DFT results

| formula | symmetry | system | theory | remark | result |
|---|---|---|---|---|---|
| YbAgSi | #189 | - | r2SCAN | - | theoretical band gap with spin-orbit coupling 0.00 eV |
| Zr₀.₂₅Ti₀.₇₅O₂ | #61 | random mixed crystal | HSE06 | - | theoretical band gap with spin-orbit coupling 4.13 eV; theoretical gap bowing 0.68 eV |
| Zn0.375Cd0.625Te | P63mc | random alloy | HSE06 | - | theoretical band gap with spin-orbit coupling 1.54 eV; theoretical gap bowing 0.33 eV |
| Cd0.375Zn0.625S | P63mc | random alloy | HSE06 | - | theoretical band gap with spin-orbit coupling 2.84 eV; theoretical gap bowing 0.72 eV |
| SrHf0.875Zr0.125O3 | I4/mcm | random alloy | HSE06 | The cell didn't keep the structure that is given, since the atoms of one kind of site moved 0.35 Å together, so its values are those of a distorted form | theoretical band gap with spin-orbit coupling 5.57 eV; theoretical least direct gap 5.86 eV |
| SFRO (Sr₂FeReO₆) | #12 | - | r2SCAN+U | - | theoretical band gap with spin-orbit coupling 0.00 eV |
| Ca₀.₅Sr₀.₅WO₄ | #88 | random mixed crystal | HSE06 | - | theoretical band gap with spin-orbit coupling 5.83 eV; theoretical gap bowing 0.03 eV |
| Y₀.₈₇₅La₀.₁₂₅ScO₃ | #62 | random mixed crystal | HSE06 | - | theoretical band gap with spin-orbit coupling 6.14 eV; theoretical gap bowing 1.17 eV |